DFT results

At the HSE06 (partly with r2SCAN force constants) + T-matrix and Boltzmann transport level, a substitutional selenium impurity at the carbon site in 4H-SiC (4H, C h-site, charge state 0, defect density 1e20 cm-3, isotropic average) (remark: the same calculation in r2SCAN missed its lab check; from a small supercell, whose images affect the defect strongly) shows a lattice thermal conductivity at 300 K (free paths limited by boundaries to 20 nm) of 23.9 W/(m K), a lattice thermal conductivity at 300 K (free paths limited by boundaries to 100 nm) of 47.4 W/(m K) and a lattice thermal conductivity at 300 K (free paths limited by boundaries to 1000 nm) of 79.8 W/(m K).